Simulation summary

HfTiS2Se2, two-dimensional (2D) nanosheet, isotropic in-plane strain of -0.8% / HSE03 / calculated band gap: 0.63 eV
Sn4Ge2HfSiO16 (space group Fmmm), under +1.2% shear between [001] and [010] / DFT (r2SCAN) / calculated band gap: 2.12 eV
LuNbP2I2 (space group Pm), (100) biaxial strain, ε = +1.5% / HSE06@PBE / calculated band gap: 1.86 eV
Ga3AsSb2 (space group I-4m2), uniaxial [001] strain of +2.4%, laterally clamped / PBEsol0 / calculated band gap: 1.11 eV
ThCr2Si2-type LaPd2As2, (001) biaxial strain, ε = +1% / DFT (PBE) / calculated band gap: 0.00 eV; vs experiment: unstrained LaPd2As2 (ThCr2Si2 type, collapsed tetragonal, I4/mmm): band gap = 0 eV (a metal, no gap)
RbYOTe (space group Pmm2) / DFT (PBEsol) (remark: doubtful: the gap is so narrow that the bands may be crossed or inverted) / calculated band gap: 0.12 eV
HfZrGeSiO8 (space group I-4) / DFT (LDA) / calculated band gap: 3.96 eV
LiBS2 (space group R3m) / DFT (PBEsol) / calculated band gap: 0.86 eV
Ca4P2O (space group I4/mmm) / HSE06@PBE / calculated band gap: 2.14 eV
W2CoPt (space group Pmm2), at 4 GPa / revTPSS / calculated band gap: 0.00 eV
Ge2Si (space group P3m1) / HSE06@PBE / calculated band gap: 1.00 eV
orthorhombic Ni2Si, +2% [100] uniaxial strain / DFT (r2SCAN) / calculated band gap: 0.00 eV; vs experiment: unstrained Ni2Si (Pnma): band gap = 0 eV (metallic, no gap)